Compound & Symmetry & Case & Theory & Remark & Result \\
\hline
C15 LaNi2 & - & - & optPBE-vdW & - & average DOS within approximately ±0.2 eV of the Fermi level 0.611 states/eV per atom \\
W2Co3Al & P4/mmm & - & PBEsol+SOC & - & average DOS within approximately ±0.2 eV of the Fermi level 0.507 states/eV per atom \\
CrRu2Pt6 & C2/m & lattice parameters set to CrRu2Rh6 values & DFT (LDA) & - & average DOS within approximately ±0.2 eV of the Fermi level 1.123 states/eV per atom \\
Ir3Si & I4/mcm & - & DFT (r2SCAN) & - & average DOS within approximately ±0.2 eV of the Fermi level 0.533 states/eV per atom \\
TaAg5Zn4 & P4/mmm & - & DFT (r2SCAN) & - & average DOS within approximately ±0.2 eV of the Fermi level 0.353 states/eV per atom \\
ZrRuSi & P-62m & shear strain of +3.6% between the [1-100] and [0001] directions & MS-B86bl & - & average DOS within approximately ±0.2 eV of the Fermi level 0.449 states/eV per atom; elastic strain energy 8.249 meV per atom; shear stress τ 4.621 GPa \\
Sr2ZrTaO6 & Fm-3m & lattice parameters set to Ba2ZrTaO6 values & v2-sregTM & - & average DOS within approximately ±0.2 eV of the Fermi level 0.211 states/eV per atom \\
Mn2SnAl & P4/mmm & - & DFT (r2SCAN) & doubtful: it relaxed to a cell whose proportions differ from the given one's by over 8% & average DOS within approximately ±0.2 eV of the Fermi level 0.656 states/eV per atom; average band velocity magnitude at E_F 3.883 10⁵ m/s; spin polarization near the Fermi level -56.91 %; highest spin magnetic moment among all atomic sites 3.412 μ_B \\
Pb3Te4 & R-3m & - & vdW-DF3-opt1 & - & average DOS within approximately ±0.2 eV of the Fermi level 0.693 states/eV per atom \\
Pt4NiCu3 & P4/mmm & - & rVV10 & - & average DOS within approximately ±0.2 eV of the Fermi level 0.918 states/eV per atom; spin polarization near the Fermi level -30.79 %; highest spin magnetic moment among all atomic sites 0.868 μ_B \\
A15 V3Co & - & -1% isotropic strain within the (110) plane & hybrid DFT (HSE06) & - & average DOS within approximately ±0.2 eV of the Fermi level 0.343 states/eV per atom; elastic strain energy 3.371 meV per atom; average of the two in-plane principal stresses (tension taken as positive) -4.530 GPa \\
RhIrNi2Al4 & Pmm2 & - & TPSS & - & average DOS within approximately ±0.2 eV of the Fermi level 0.404 states/eV per atom \\